Within PET-OMat-S (machine-learned potential), Y3As2Bi (P-3m1, trigonal) (-0.8% biaxial strain parallel to (0001)) is found to have an elastic strain energy of 1.063 meV atom⁻¹ and a mean in-plane stress (negative in compression) of -0.789 GPa.

carbon dioxide (C2, monoclinic) (-3% biaxial strain parallel to (001)) was studied in DFT-r2SCAN, where its elastic strain energy equals 16.20 meV atom⁻¹ and its mean in-plane stress (negative in compression) equals -9.727 GPa.

Ga2TeSe (R3m) (+3% biaxial strain in the (0001) plane, other dimensions held) was studied in DFT (LDA), where its elastic strain energy equals 14.77 meV atom⁻¹ and its mean in-plane stress (negative in compression) equals 2.907 GPa.

cristobalite-type boron arsenate (I-4, tetragonal) (+1.2% biaxial strain parallel to (110)) was studied in DFT-PBEsol, where its elastic strain energy equals 0.955 meV atom⁻¹ and its mean in-plane stress (negative in compression) equals 1.440 GPa.

Mg2Zn2S3Se (P3m1) (-1% uniaxial strain along [11-20]) was studied in DFT-PBEsol, where its elastic strain energy equals 0.445 meV atom⁻¹ and its axial stress under uniaxial loading (tensile positive) equals -0.660 GPa.

Within DFT-PBEsol, MgCdZn2S4 (Cm) (+1.6% biaxial strain in the (001) plane) is found to have an elastic strain energy of 2.850 meV atom⁻¹ and a mean in-plane stress (negative in compression) of 1.328 GPa.

Within PET-OMAD-S (machine-learned potential), Sn2GeSi (R3m) (+1.5% biaxial strain in the (0001) plane) is found to have an elastic strain energy of 4.386 meV atom⁻¹ and a mean in-plane stress (negative in compression) of 1.642 GPa.

CaPdAg4 (F-43m, cubic) (+1% biaxial strain parallel to (111)) was studied in SevenNet-l3i5 (machine-learned potential), where its elastic strain energy equals 1.351 meV atom⁻¹ and its mean in-plane stress (negative in compression) equals 1.063 GPa.

Within DFT-HSE06, Ga5N3As2 (R3m, rhombohedral) (-2% biaxial strain parallel to (10-10)) is found to have an elastic strain energy of 9.024 meV atom⁻¹ and a mean in-plane stress (negative in compression) of -4.716 GPa.

Within r2SCAN+rVV10, AgZnVO4 (I-4) (-0.8% biaxial strain in the (100) plane) is found to have an elastic strain energy of 0.365 meV atom⁻¹ and a mean in-plane stress (negative in compression) of -0.488 GPa.

Within PET-OMat-S (machine-learned potential), corundum-type vanadium(III) oxide (R-3c, rhombohedral) ((10-10) in-plane biaxial strain of -3.6%, no out-of-plane cell relaxation) is found to have an elastic strain energy of 40.52 meV atom⁻¹ and a mean in-plane stress (negative in compression) of -18.19 GPa.

SrCaNI (P-3m1) (-0.5% biaxial strain in the (0001) plane) was studied in DFT-PBEsol, where its elastic strain energy equals 0.460 meV atom⁻¹ and its mean in-plane stress (negative in compression) equals -0.620 GPa.

Within DFT-HSE06, WC-type niobium nitride (uniaxially strained by -3% along [11-20], zero transverse strain) is found to have an elastic strain energy of 20.95 meV atom⁻¹ and an axial stress under uniaxial loading (tensile positive) of -21.84 GPa.

Within GFN1-xTB (tight binding), GaAlP2 (P-4m2, tetragonal) (-1.5% uniaxial deformation along [100]) is found to have an elastic strain energy of 1.597 meV atom⁻¹ and an axial stress under uniaxial loading (tensile positive) of -1.588 GPa.

Within PET-OMAD-S (machine-learned potential), niobium (Fddd, orthorhombic) ((010) in-plane biaxial strain of +1.5%, no out-of-plane cell relaxation) is found to have an elastic strain energy of 7.958 meV atom⁻¹ and a mean in-plane stress (negative in compression) of 4.620 GPa.

KRb3Pt2H4 (P-4m2, tetragonal) (-1.6% uniaxial deformation along [100]) was studied in DFT-PBEsol, where its elastic strain energy equals 0.589 meV atom⁻¹ and its axial stress under uniaxial loading (tensile positive) equals -0.467 GPa.

Within DFT-r2SCAN, strontium selenate (I4_1/a, tetragonal) (-0.75% biaxial strain parallel to (001)) is found to have an elastic strain energy of 0.749 meV atom⁻¹ and a mean in-plane stress (negative in compression) of -1.163 GPa.

In4Se3S (R3m, rhombohedral) ((0001) in-plane biaxial strain of +2%, no out-of-plane cell relaxation) was studied in DFT (LDA), where its elastic strain energy equals 6.492 meV atom⁻¹ and its mean in-plane stress (negative in compression) equals 1.826 GPa.

Within DFT-r2SCAN, FeSi-type ruthenium monosilicide (-2% biaxial strain parallel to (111)) is found to have an elastic strain energy of 16.25 meV atom⁻¹ and a mean in-plane stress (negative in compression) of -10.05 GPa.

Within DFT-PBEsol, double perovskite strontium aluminum tantalate (Fm-3m, cubic) (+1% biaxial strain parallel to (110)) is found to have an elastic strain energy of 2.707 meV atom⁻¹ and a mean in-plane stress (negative in compression) of 3.636 GPa.

Within rev-vdW-DF2, As2Se3 (P-3m1) (+1.6% biaxial strain in the (0001) plane) is found to have an elastic strain energy of 4.269 meV atom⁻¹ and a mean in-plane stress (negative in compression) of 1.730 GPa.

B1 gallium nitride (+1% uniaxial deformation along [001]) was studied in DFT-r2SCAN, where its elastic strain energy equals 0.725 meV atom⁻¹ and its axial stress under uniaxial loading (tensile positive) equals 2.464 GPa.

GaAlB3N5 (R3m, rhombohedral) (+1.5% biaxial strain parallel to (0001)) was studied in r2SCAN+D4, where its elastic strain energy equals 6.891 meV atom⁻¹ and its mean in-plane stress (negative in compression) equals 9.172 GPa.

Within HSE12, CaPd2AsP3 (Imm2, orthorhombic) (+1.2% biaxial strain parallel to (001)) is found to have an elastic strain energy of 3.282 meV atom⁻¹ and a mean in-plane stress (negative in compression) of 2.216 GPa.